CoGe (space group Pnma, orthorhombic), (001) slab, Ge termination above Co by r2SCAN meta-GGA => mean in-plane tensile surface stress 0.5 N/m
Hf2Te3 (space group R-3, rhombohedral) by r²SCAN+rVV10 => distance between the nearest hafnium and tellurium atoms 2.87 Å
BiPS4 (space group Ibca, orthorhombic), O_{S}, site 16f at 0.24 0.17 0.09, in the growth that favours it most by r²SCAN+rVV10 with HSE06 band edges => formation energy with the Fermi level at midgap 0.37 eV
ordered Hf0.5Zr0.5O2 (space group Pc, monoclinic), (Al_{Zr} + W_{Hf}) complex, an ordered alloy by r2SCAN meta-GGA (remark: some electrons of Al_Zr–W_Hf(-4) may be the host's own; some electrons of W_Hf(-3) may be the host's own) => Eb (Al_{Zr}′ + W_{Hf}′′′ ⇌ (Al_{Zr}-W_{Hf})′′′′, positive = bound) -0.18 eV
ZrMn6Sn6 (space group P6/mmm, hexagonal), (0001) slab, 2 Sn termination above Sn by r2SCAN meta-GGA => work function φ 4.51 eV
HfO2, H migration by the interstitial mechanism, monoclinic, charge +1 by RPA+ on r²SCAN's orbitals (remark: this method missed its lab check) => diffusion barrier in the (1 0 0) plane 0.57 eV
YZn12 (space group I4/mmm, tetragonal), (100) slab, Zn termination above Zn and 4 Zn by r2SCAN meta-GGA => work function φ 4.25 eV
SbAsO4 (space group P21/m), Sn on Sb's site by DD-RSH-CAM => ε(+/0) − Ev 2.04 eV, Ec − ε(+/0) 3.89 eV, ε(0/-) − Ev 2.63 eV, Ec − ε(0/-) 3.30 eV
NaSmSe2 (space group R-3m, rhombohedral), Vac_{Sm} by r²SCAN+rVV10 with HSE06 band edges (remark: further charges may be stable) => zero-phonon transition energy for electron capture by the q = +1 defect 1.33 eV, Franck–Condon shift for electron capture at charge +1 1.24 eV, ⟨ħω⟩ (e⁻ capture, initial q = +1) 10 meV, lower-bound Huang-Rhys factor for capture of an electron by the defect with charge +1 126.7, classical activation energy for non-radiative electron capture by a centre of charge +1 0.00 eV
zinc-blende ZnSe, (Cl_{Se} + Vac_{Zn}) complex by HSE06 hybrid DFT (remark: shallow levels aren't counted) => minimum stable charge -1 e
luzonite Ga0.75Al0.25As (space group P-43m, cubic), Vac_{Ga} by r²SCAN with HSE06 band edges (remark: further charges may be stable) => zero-phonon transition energy for electron capture by the q = -1 defect 0.98 eV, Franck–Condon shift for electron capture at charge -1 0.21 eV, ⟨ħω⟩ (e⁻ capture, initial q = -1) 22 meV, lower-bound Huang-Rhys factor for capture of an electron by the defect with charge -1 9.6, classical activation energy for non-radiative electron capture by a centre of charge -1 0.68 eV, peak emission energy Eem for electron capture at charge -1 (if radiative) 0.76 eV
Sc2Ti2SbAs (space group I4mm), (001) surface, ending in Sc over As by r2SCAN meta-GGA => work function φ 2.54 eV